Formula	System	Theory	Remark	d(Cl–Cl) [Å]	Height h above the top non-H atom of the adsorbate-free slab [Å]
clean (0001) surface of β-Si3N4	Cl atom (bonded to Cl) of intact adsorbed Cl2, at a coverage of 0.67/nm²	r2SCAN+rVV10	the surface is metastable, as it has a lower form; at best metastable, as a reacted form is lower	2.14	2.9